Cu (111), bare, reaction [C4H9S]* + Hf(NMe2)4 → NMe2* + [C4H9S]Hf(NMe2)3 (Hf(NMe2)4 = tetrakis(dimethylamido)hafnium) at a full inhibitor layer of butanethiol (bound by BuSH → C4H9S* + ½ H2; 6.1 per nm²), less one molecule per cell,, surface cell area 1.48 nm², p = 10 Pa; transition-state theory on rev-vdW-DF2//r2SCAN+rVV10 (remark: not checked against measurements; a surface atom is drawn up, over an unknown barrier; an inhibitor lifts off the surface, over an unknown barrier; from a constrained structure, not a true saddle; the final products' energy is unknown; with estimated vibrations); log10 of the net turnover frequency in s⁻¹ at 150 °C, neglecting competing reactions -38.7; log10 of the net turnover frequency in s⁻¹ at 250 °C, neglecting competing reactions -32.4; log10 of the net turnover frequency in s⁻¹ at 350 °C, neglecting competing reactions -28.0
Si-doped t-Hf0.5Zr0.5O2 (P42/nmc, 6.25% Si on cation sites), stress-free, Hf15Zr15Si2O64 SQS supercell, one configuration; HSE (remark: not checked against measurements; the tetragonal cell is distorted, and is tetragonal only on average); calculated bandgap energy (counting any defect levels) 5.87 eV
organosilica glass (SiCOH) with equimolar CH3 and Si (model composition Si22C22O33H66), one He atom, bottleneck of one cell, d(center–nearest atom) = 1.49 Å in the unperturbed host, guest–host d_min = 2.26 Å for He···H; PBE0-D3(BJ) on r2SCAN+rVV10 geometries (remark: not checked against measurements; the glass is a bond-switching model); overall permeation barrier along the optimal minimum-energy path (MEP) through the glass, referenced to the isolated gas species 0.19 eV; E_TS − E_min for diffusion (TS: highest point of the easiest path through the glass, min: lowest-energy site) 0.23 eV
isolated neutral Na–Ba diatomic system, lowest state found, E(AB) − E(A) − E(B); scalar-relativistic ωB97M-V (remark: not checked against measurements); two-body interaction energy at 0.5 Å separation 1153.0 eV; two-body interaction energy at 0.6 Å separation 683.6 eV; two-body interaction energy at 0.7 Å separation 420.4 eV; two-body interaction energy at 0.8 Å separation 259.6 eV; two-body interaction energy at 0.9 Å separation 164.9 eV; two-body interaction energy at 1 Å separation 109.2 eV
gas-phase dissociative electron attachment e⁻ + LaCl2(SMe) → LaCl2⁻ + SMe; r2SCAN-D4//ωB97X-D3(BJ) (remark: not checked against measurements); 0 K thermochemical limit for the reaction 2.42 eV
bare m-HfO2(001) + 8.5 HBr(ads)/nm² in a rearranged geometry, reaction HBr(g) → HBr(surface, split or whole), 1.05 nm² slab cell; r2SCAN+rVV10 (remark: not checked against measurements; a rebuilt layer, which a real surface needn't reach); mean reaction energy between zero coverage and this coverage -1.46 eV; avg. reaction energy, initial coverage 5.7 nm⁻², final coverage as stated -0.81 eV
monoclinic ZrO2, chlorine-for-oxygen substitution, charge +2, spin 1/2, on the O site with 3 Zr at a mean 2.09 Å, about C1 symmetry, nucleus: Zr with 6 O at 2.03 to 2.20 Å and 1 Cl at 2.48 Å, 4.2 Å from the atom with the most spin; DD-PBE0 on HSE06 geometries (remark: this charge is never the stable one); ⁹¹Zr quadrupole coupling constant C_Q -30.4 MHz; Voronoi spin population of the atom 0.000 electrons
Ru (P63/mmc, hexagonal), vacancy-trapped nitrogen; r2SCAN+rVV10 on rescaled r2SCAN geometries (remark: not checked against measurements); common logarithm of the vacancy content per matrix atom that puts half of the N in N–vacancy complexes at 100 °C -18.0; common logarithm of the vacancy content per matrix atom that puts half of the N in N–vacancy complexes at 400 °C -10.2; common logarithm of the vacancy content per matrix atom that puts half of the N in N–vacancy complexes at 800 °C -6.5
amorphous Si3N4, surface groups: 4.3 NH2/nm² + 4.3 NH/nm², reaction RuO4 → RuO4* (in which the surface's Si-N bond parts) at a full inhibitor layer of butylamine (bound by BuNH2 → C4H11N*; 1.7 per nm²), less one molecule per cell,, in-plane cell area 1.16 nm²; HSE06-D3(BJ)//r2SCAN+rVV10 (remark: not checked against measurements; a lower path may exist; from a constrained structure, not a true saddle; its edge-sharing tetrahedra may be unusually reactive; one patch of a glass that a learned potential made; the slab has a lower form); transition-state energy referenced to the reactants at infinite separation 0.94 eV; ΔE‡ shift of the TS level by the inhibitor (inhibited − uninhibited, best site on each) 0.38 eV
Si-I, complex of interstitial carbon and interstitial carbon, charge -1, spin 1/2, about Cs symmetry, nucleus: Si with 4 Si at 2.32 to 2.36 Å, 3.14 Å from the atom with the most spin, mean of 2 alike; DD-PBE0 on HSE06 geometries (remark: the isotropic part lacks core polarization); isotropic ²⁹Si hyperfine parameter A_iso -32.5 MHz; axial component b of the ²⁹Si hyperfine tensor (A∥ = a + 2b) -4.25 MHz
single Ti atom adsorbed on free-standing pentagonal PdS2 monolayer; dielectric-dependent range-separated hybrid r2SCAN; lowest-energy charge state for a mid-gap Fermi level 0.00 e; maximum stable charge state 0.00 e; most negative stable charge state -1 e
a-InGaZnO (In:Ga:Zn = 2:1:2) with one O atom replaced by F, averaged across sites; HISS (remark: a learned potential made the glass; not checked against measurements; some sites trap no further electrons; some of its traps are shallow in r2SCAN, and may ionise in a larger cell); E_CBM - E(+/−) -0.67 eV
gaseous WF2Cl3, name: trichlorodifluorotungsten; r2SCAN-D4//ωB97X-D3(BJ) (remark: not checked against measurements); vertical IP 8.79 eV; adiabatic ionization potential 8.36 eV; vertical first electron affinity 2.37 eV; adiabatic electron affinity EA_ad 2.75 eV; first VDE of the corresponding monoanion 3.11 eV
gaseous Zr(NMe2), name: (dimethylamido)zirconium; ωB97M-V without VV10//ωB97X-D3(BJ) (remark: not checked against measurements; a ground state's spin is unsure); average static electronic dipole polarizability 22.6 Å3
Si-substituted Al0.75Sc0.25N in the rocksalt structure (cation-site occupancy: 6.25% Si, 2.08% compensating vacancies), stress-free, Al32Sc12Si3N48 SQS supercell, one configuration; r2SCAN+rVV10; N effective coordination number 5.6; mean bond length around N 2.059 angstrom
SrPdAs (P63/mmc, hexagonal), r2SCAN-optimized geometry; r2SCAN + SOC + Boltzmann transport with a constant mean free path (remark: the same calculation in r2SCAN missed its lab check; so anisotropic that a polycrystal's value can lie far from the mean); n_H(295 K) from the magnitude of the mean Hall coefficient 0.813 ×10²² cm⁻³; Hall mobility μ_H at 295 K per nanometer of mean free path 4.60 cm²/(V s)
Nd-doped polar orthorhombic ZrO2 (Pca2₁) with Nd on 6.25% of cation sites and charge-compensating vacancies on 1.56% of O sites, biaxially strained (0%) (111) film, one Zr30Nd2O63 special quasi-random supercell, monodomain state, direction 1 the long axis and direction 3 the polar axis, with P measured from fluorite; r²SCAN (remark: not checked against measurements); e33 -1.45 C/m2; e31 -1.76 C/m2; e32 -1.85 C/m2; e15 -0.30 C/m2; e24 0.70 C/m2
O⁻ + Be channel in DEA to gaseous BeO; ωB97M-V//ωB97X-D3(BJ) (remark: not checked against measurements); 0 K thermochemical limit for the reaction 3.01 eV
gas-phase negative ion formation via e⁻ + IrCl(NH2) → Ir(NH2) + Cl⁻; CCSD(T)//ωB97X-D3(BJ) (remark: not checked against measurements; a ground state's spin is unsure; spin-contaminated); 0 K thermochemical limit for the reaction 0.38 eV
gas-phase ion-pair formation e⁻ + W(NtBu) → W⁻ + NtBu⁺ (rearranged) + e⁻; ωB97M-V//ωB97X-D3(BJ) (remark: not checked against measurements); 0 K thermochemical limit for the reaction 10.30 eV
C54-TiSi2, V_Ti-mediated Sn_Ti diffusion, path: the lowest for long-range travel along one line; RPBE (remark: a rival form or path lies close; not checked against measurements); ΔV_m (> 0 if the migration barrier rises under compression) 9.8 Å3; slope of migration energy vs. tensile biaxial strain in the (001) plane -154 meV/%; strain derivative of the migration barrier for uniaxial stress along [100] (tensile strain positive) -70 meV/%
bare Rh(111), C atom (bonded to H and 2 C, and to Rh of the surface; one of 4 alike) of intact adsorbed benzotriazole, coverage 1.01 per nm²; RPBE ΔSCF on r2SCAN+rVV10 geometries (remark: its lab check passed, but had no case like this); binding energy E_b of the carbon 1s level with respect to the Fermi energy after calibration to one experimental line 284.37 eV
gaseous Mo4F20 in the saturated vapor over solid Mo4F20, molecular crystal, space group C2/m, Z = 1 in the primitive cell; r2SCAN-D4//rev-vdW-DF2 (remark: the same calculation in rev-vdW-DF2 missed its lab check on differences between like compounds; melting and decomposition are ignored; the crystal's vibrations may need more k-points; a very soft mode may overstate the entropy and pressure); gas-phase mole fraction at the 1 Torr saturation temperature 1
an adlayer of atomic H on N-terminated ε-TaN(10-11), 1.12 nm² cell; r2SCAN+rVV10//rev-vdW-DF2 (remark: not checked against measurements; lies above a mixture of thinner and denser layers in rev-vdW-DF2); E_form per adsorbate (mean, 10.7 nm⁻², H2(g) reference) -0.76 eV
amorphous SiO2 with 4.1 Si-CH3 per nm², O atom (bonded to C and Hf, and to Si of the surface) of intact adsorbed Hf(OMe)4, coverage 0.69 per nm²; HSE06 ΔSCF on r2SCAN+rVV10 geometries (remark: its lab check passed, but had no case like this; one small patch, and a learned potential made the glass); BE(O 1s) relative to E_vac of the surface prior to adsorption (single-line experimental calibration) 537.80 eV; O 1s core-level shift with respect to the substrate line 0.52 eV
zinc-blende InP, iron-for-indium substitution, charge state -1, 4 unpaired electrons, free-carrier scattering neglected, defect concentration 1 × 10²⁰ cm⁻³; r2SCAN + T-matrix and Boltzmann transport (remark: this method missed its lab check on dopants that give free carriers; the defect's scattering is probably a little low; leaves out scattering by the defect's spin or reorientation); LTC at 300 K with the defect modelled solely by changes in interatomic force constants 48.1 W m⁻¹ K⁻¹
β-Ga2O3 (C2/m, monoclinic), V_O-mediated F_O diffusion, path: the lowest for long-range travel along one line, charge +3; HSE (remark: the pair may not be bound; a rival form or path lies close; not checked against measurements); lowest principal value of the migration dipole tensor, P_saddle − ⟨P_ground⟩ with the ground state averaged over its orientations (positive when it dilates the lattice) -11.4 eV; ΔP_2 (ΔP_1 ≤ ΔP_2 ≤ ΔP_3), principal values of the saddle-point elastic dipole minus the orientation-averaged ground-state dipole, positive = expansive 1.5 eV; largest principal value of the saddle-point elastic dipole tensor relative to the orientationally averaged ground-state dipole tensor (positive for lattice expansion) 3.8 eV
SiBrCl adsorbed on Si-terminated HfSi(210) (axes b < c < a); optB88-vdW//rev-vdW-DF2 (remark: the same calculation in rev-vdW-DF2 missed its lab check); ΔE_form (ref. HCl(g), SiH4(g), HBr(g), H2(g)) -3.00 eV
polar orthorhombic (Pca21) HfO2 with La on 6.25% of the cation sites, Sc on 6.25% of the cation sites and compensating vacancies on 3.12% of the O sites, stress-free, one quasi-random Hf28La2Sc2O62 cell, lowest unconstrained path found for polarization reversal in 32 formula units; r²SCAN (remark: not checked against measurements); polarization switching barrier 42.2 meV per formula unit
wurtzite-type AlN with lanthanum substituted on 33.3% of the cation sites, (0001) film, equibiaxial strain +2%, one SQS realization, cell contents Al32La16N48; LDA (remark: not checked against measurements); static dielectric constant perpendicular to c at fixed strain 16.86; κ_33 (static, fixed strain) 19.03
an isolated pair of neutral B and Ta atoms, lowest electronic state found, head-on collision, by centre-of-mass energy; scalar-relativistic LDA (remark: not checked against measurements; lacks spin-orbit coupling, which matters here); minimum interatomic separation R_min in a collision at 1 eV 1.404 angstrom; minimum interatomic separation R_min in a collision at 3 eV 1.346 angstrom; minimum interatomic separation R_min in a collision at 10 eV 1.221 angstrom; minimum interatomic separation R_min in a collision at 30 eV 1.036 angstrom; minimum interatomic separation R_min in a collision at 100 eV 0.812 angstrom; minimum interatomic separation R_min in a collision at 300 eV 0.609 angstrom
single Sb atom on freestanding 1T-ZrS2 monolayer with one S vacancy in the top S layer; HSE06+rVV10 on r2SCAN+rVV10 geometries (remark: not checked against measurements; may not be converged); penetration barrier from above, relative to the landing site 3.73 eV; E_b(bottom→top) through the sheet, referenced to the landing site 1.36 eV